Simulation summary

DFT-r2SCAN predicts that an arsenic vacancy with H added, close to the interface between Al2O3 and In-terminated InAs(001) (2.0 Å into the InAs from interface 1, its upper cation-terminated (001) face against Al2O3) (remark: one site in one model; shallow levels aren't counted; includes a wider rearrangement of the stack; its depth differs with its charge) has an equilibrium defect charge state across the full band gap of InAs of 2 e.
HISS predicts that interstitial H close to the interface of HfO2 on the In-terminated (001) surface of InAs (6.2 Å into the InAs from interface 1, the upper cation-terminated (001) face of InAs against HfO2, bonded to 1 As at charge +1, bonded to 1 In at charge -1) (remark: one site in one model; shallow levels aren't counted) has an equilibrium defect charge state across the full band gap of InAs of 1 e.